Computed values

With r²SCAN with HSE06 band edges, we obtain for Ge7Si9 (No. 6) a p type limit above valence band of -1.55 eV and a n type limit below conduction band of -0.75 eV.

Calculations on a neutral O vacancy (V_O) in schafarzikite-type ZnSb2O4 (at (0.18, 0.68, 0.25), Wyckoff 8g, in the O-rich regime) with DFT-r2SCAN yield a unrelaxed formation energy of 4.11 eV and a change of net moment of 0.0 μB.